According to r2SCAN, CoRuZnGa [I-4m2] has an EFG tensor eigenvalue Vzz for Co of -4.08 ×10²¹ V/m², an asymmetry parameter η of the Co EFG tensor of 0.00, a magnitude of e²qQ/h at the Co site of 41.5 MHz, a max. NQR freq. (Co) of 8.89 MHz, an EFG tensor eigenvalue Vzz for Ru of 1.28 ×10²¹ V/m² and an asymmetry parameter η of the Ru EFG tensor of 0.00.
According to r2SCAN+U+rVV10, allochalcoselite (PbCu6O2(SeO3)2Cl5) has an EFG tensor eigenvalue Vzz for Pb of -25.2 ×10²¹ V/m² and an asymmetry parameter η of the Pb EFG tensor of 0.23.
According to r2SCAN, MoB2O6 [C2] has an EFG tensor eigenvalue Vzz for Mo of 4.31 ×10²¹ V/m², an asymmetry parameter η of the Mo EFG tensor of 0.33, a magnitude of e²qQ/h at the Mo site of 2.29 MHz, a max. NQR freq. (Mo) of 0.674 MHz, an EFG tensor eigenvalue Vzz for B of -1.37 ×10²¹ V/m² and an asymmetry parameter η of the B EFG tensor of 0.59.
According to r2SCAN, intermetallic ScNi2Pd [P4/mmm] has an EFG tensor eigenvalue Vzz for Sc of 0.26 ×10²¹ V/m², an asymmetry parameter η of the Sc EFG tensor of 0.00, a magnitude of e²qQ/h at the Sc site of 1.39 MHz, a max. NQR freq. (Sc) of 0.297 MHz, an EFG tensor eigenvalue Vzz for Ni of -1.29 ×10²¹ V/m² and an asymmetry parameter η of the Ni EFG tensor of 0.99.
According to r2SCAN, intermetallic NbRhIr4 [Cmmm] has an EFG tensor eigenvalue Vzz for Nb of 3.90 ×10²¹ V/m², an asymmetry parameter η of the Nb EFG tensor of 0.46, a magnitude of e²qQ/h at the Nb site of 30.2 MHz, a max. NQR freq. (Nb) of 4.94 MHz, an EFG tensor eigenvalue Vzz for Rh of -1.96 ×10²¹ V/m² and an asymmetry parameter η of the Rh EFG tensor of 0.62.
At the r2SCAN level, the yttrium copper aluminum germanide Y2Cu3AlGe4 [P-4m2] shows an EFG tensor eigenvalue Vzz for Y of 3.27 ×10²¹ V/m², an asymmetry parameter η of the Y EFG tensor of 0.04, an EFG tensor eigenvalue Vzz for Al of -1.10 ×10²¹ V/m², an asymmetry parameter η of the Al EFG tensor of 0.00, a magnitude of e²qQ/h at the Al site of 3.89 MHz and a max. NQR freq. (Al) of 1.17 MHz.
According to r2SCAN+rVV10, the thallium tin sulfide Tl2SnS3 [P-1] has an EFG tensor eigenvalue Vzz for Sn of 11.7 ×10²¹ V/m² and an asymmetry parameter η of the Sn EFG tensor of 0.90.
According to r2SCAN+U, the magnesium tin vanadium fluoride MgSnVF6 [P-31c] has an EFG tensor eigenvalue Vzz for V of 0.85 ×10²¹ V/m², an asymmetry parameter η of the V EFG tensor of 0.00, a magnitude of e²qQ/h at the V site of 1.07 MHz, a max. NQR freq. (V) of 0.230 MHz, an EFG tensor eigenvalue Vzz for F of -4.88 ×10²¹ V/m² and an asymmetry parameter η of the F EFG tensor of 0.45.
At the r2SCAN level, intermetallic Ta3NbMn2 [P4/mmm] shows an EFG tensor eigenvalue Vzz for Nb of 3.75 ×10²¹ V/m², an asymmetry parameter η of the Nb EFG tensor of 0.00, a magnitude of e²qQ/h at the Nb site of 29.0 MHz, a max. NQR freq. (Nb) of 4.83 MHz, an EFG tensor eigenvalue Vzz for Mn of -1.99 ×10²¹ V/m² and an asymmetry parameter η of the Mn EFG tensor of 0.00.
According to r2SCAN, the nickel antimonide Ni8Sb [I4/mmm] has an EFG tensor eigenvalue Vzz for Sb of -0.66 ×10²¹ V/m², an asymmetry parameter η of the Sb EFG tensor of 0.00, a magnitude of e²qQ/h at the Sb site of 8.65 MHz and a max. NQR freq. (Sb) of 2.60 MHz.
At the r2SCAN level, Ba2Zn7Ga [P-4m2] shows an EFG tensor eigenvalue Vzz for Ba of 1.66 ×10²¹ V/m², an asymmetry parameter η of the Ba EFG tensor of 0.05, a magnitude of e²qQ/h at the Ba site of 9.46 MHz, a max. NQR freq. (Ba) of 4.73 MHz, an EFG tensor eigenvalue Vzz for Ga of -3.52 ×10²¹ V/m² and an asymmetry parameter η of the Ga EFG tensor of 0.00.
According to r2SCAN, intermetallic FeRh2 [I4_1/amd] has an EFG tensor eigenvalue Vzz for Fe of 0.34 ×10²¹ V/m² and an asymmetry parameter η of the Fe EFG tensor of 0.53.
At the r2SCAN level, the bismuth ruthenium oxide BiRu2O6 [P-31m] shows an EFG tensor eigenvalue Vzz for Bi of -12.8 ×10²¹ V/m², an asymmetry parameter η of the Bi EFG tensor of 0.00, a magnitude of e²qQ/h at the Bi site of 130 MHz, a max. NQR freq. (Bi) of 21.7 MHz, an EFG tensor eigenvalue Vzz for Ru of 2.89 ×10²¹ V/m² and an asymmetry parameter η of the Ru EFG tensor of 0.00.
According to r2SCAN, intermetallic WNi2Rh [Pmmn] has an EFG tensor eigenvalue Vzz for Rh of 7.41 ×10²¹ V/m² and an asymmetry parameter η of the Rh EFG tensor of 0.59.
At the r2SCAN level, intermetallic SrInSn [P-6m2] shows an EFG tensor eigenvalue Vzz for Sr of 1.69 ×10²¹ V/m², an asymmetry parameter η of the Sr EFG tensor of 0.00, a magnitude of e²qQ/h at the Sr site of 12.5 MHz, a max. NQR freq. (Sr) of 2.08 MHz, an EFG tensor eigenvalue Vzz for In of -1.37 ×10²¹ V/m² and an asymmetry parameter η of the In EFG tensor of 0.00.
At the r2SCAN level, RbAgBe2F6 [C2/c] shows an EFG tensor eigenvalue Vzz for Be of -0.39 ×10²¹ V/m², an asymmetry parameter η of the Be EFG tensor of 0.63, a magnitude of e²qQ/h at the Be site of 0.493 MHz and a max. NQR freq. (Be) of 0.262 MHz.
According to r2SCAN, intermetallic CaAu2Zn2Ga [P-3m1] has an EFG tensor eigenvalue Vzz for Ca of -0.54 ×10²¹ V/m², an asymmetry parameter η of the Ca EFG tensor of 0.00, a magnitude of e²qQ/h at the Ca site of 0.534 MHz, a max. NQR freq. (Ca) of 0.115 MHz, an EFG tensor eigenvalue Vzz for Zn of 6.25 ×10²¹ V/m² and an asymmetry parameter η of the Zn EFG tensor of 0.00.
At the r2SCAN level, the rhodium tin arsenide Rh5SnAs [P4/mmm] shows an EFG tensor eigenvalue Vzz for Sn of -3.28 ×10²¹ V/m², an asymmetry parameter η of the Sn EFG tensor of 0.00, an EFG tensor eigenvalue Vzz for As of 5.07 ×10²¹ V/m², an asymmetry parameter η of the As EFG tensor of 0.00, a magnitude of e²qQ/h at the As site of 38.2 MHz and a max. NQR freq. (As) of 19.1 MHz.
According to r2SCAN, Zr6NiAs2 [P-62m] has an EFG tensor eigenvalue Vzz for Ni of 7.01 ×10²¹ V/m², an asymmetry parameter η of the Ni EFG tensor of 0.00, a magnitude of e²qQ/h at the Ni site of 27.5 MHz, a max. NQR freq. (Ni) of 13.7 MHz, an EFG tensor eigenvalue Vzz for As of -0.44 ×10²¹ V/m² and an asymmetry parameter η of the As EFG tensor of 0.00.
At the r2SCAN+rVV10 level, TlHfS2Cl [P2_1/m] shows an EFG tensor eigenvalue Vzz for Tl of -4.25 ×10²¹ V/m², an asymmetry parameter η of the Tl EFG tensor of 0.86, an EFG tensor eigenvalue Vzz for Hf of 2.49 ×10²¹ V/m², an asymmetry parameter η of the Hf EFG tensor of 0.38, a magnitude of e²qQ/h at the Hf site of 203 MHz and a max. NQR freq. (Hf) of 42.8 MHz.
According to r2SCAN+U, the thallium cadmium molybdenum fluoride TlCdMoF7 [Cmcm] has an EFG tensor eigenvalue Vzz for Tl of -5.57 ×10²¹ V/m², an asymmetry parameter η of the Tl EFG tensor of 0.84, an EFG tensor eigenvalue Vzz for Cd of -3.04 ×10²¹ V/m², an asymmetry parameter η of the Cd EFG tensor of 0.30, an EFG tensor eigenvalue Vzz for Mo of -15.0 ×10²¹ V/m² and an asymmetry parameter η of the Mo EFG tensor of 0.24.
According to r2SCAN+rVV10, FrCmTe4 [P4/nbm] has an EFG tensor eigenvalue Vzz for Fr of -16.4 ×10²¹ V/m², an asymmetry parameter η of the Fr EFG tensor of 0.00, an EFG tensor eigenvalue Vzz for Te of 72.2 ×10²¹ V/m² and an asymmetry parameter η of the Te EFG tensor of 0.18.
At the r2SCAN+rVV10 level, the francium hafnium selenide Fr4HfSe4 [I-42m] shows an EFG tensor eigenvalue Vzz for Se of 0.38 ×10²¹ V/m² and an asymmetry parameter η of the Se EFG tensor of 0.59.
According to r2SCAN, Sc10As3Se3 [P-62m] has an EFG tensor eigenvalue Vzz for As of 2.64 ×10²¹ V/m², an asymmetry parameter η of the As EFG tensor of 0.06, a magnitude of e²qQ/h at the As site of 19.8 MHz, a max. NQR freq. (As) of 9.92 MHz, an EFG tensor eigenvalue Vzz for Se of -1.21 ×10²¹ V/m² and an asymmetry parameter η of the Se EFG tensor of 0.77.